Computed values

Cd₃Mg₃SSe₅ (No. 156), Se-site P (P_{Se}) (site 2 of 5), 1 of 20 replaced; DFT-PBE (remark: doubtful: the moment doesn't fit the electron count, so bands are partly filled on this k-mesh); net spin moment of the cell 0.556 μB; largest spin moment on one atom 0.141 μB
SnPtSSe₃ (No. 6), neutral Pt antisite on the Se site (Pt_{Se}) (site 3 of 6), supercell size: 24 atoms; rev-vdW-DF2 (remark: doubtful: the reference from which the result counts may be unsound); mean outward shift of the defect site's first shell of neighbours -0.177 Å
SiGe₃O₈ (No. 5); DFT-PBEsol; static permittivity 5.3
GaAlSb₂ (No. 160); DFT-PBE; volume 30.1 Å³ per atom
W₂SSe₂Te (No. 156), neutral Te antisite on the Se site (Te_{Se}) (site 1 of 2), supercell size: 24 atoms; rev-vdW-DF2; computed widest gap near the Fermi level 0.645 eV; computed gap between filled and empty levels 0.645 eV
bcc Mo, (110) face, 11.0 Å thick; DFT-PBE (remark: doubtful: it includes the strain energy of another functional's geometry); surface energy 2.99 J/m² [lab value: Mo (bcc, Im-3m): mean surface energy = 2.2 J/m²]
AgBiTeCl₂ (No. 63); revPBE+D3(BJ); hole mass (harmonic mean over directions) 1.165 m_e
CaCu5-type LaCu₅; WC; density of states within about 0.4 eV of the Fermi level 0.624 states/eV per atom
HgZn₇Se₄S₄ (No. 6); SevenNet-l3i5 (machine-learned potential); energy of formation -0.67 eV per atom
TiSiO4 (C2/m); MACE-MPA-0 (machine-learned potential); energy of formation -2.91 eV per atom
HfZrN (No. 31); PET-OMAD-S (machine-learned potential); shear modulus (Hill average) 97.42 GPa; Young's modulus (Hill average) 245.0 GPa; Poisson's ratio (Hill average) 0.257; longitudinal speed of sound in a polycrystal 5.387 km/s; transverse speed of sound in a polycrystal 3.079 km/s; elastic Debye temperature 410.5 K
NbCo₂ (No. 166), Co-site Ni (Ni_{Co}) (site 2 of 2), doped with 25% nickel and biaxially strained by +0.5% in the (111) plane; RPBE; density of states within about 0.4 eV of the Fermi level 1.487 states/eV per atom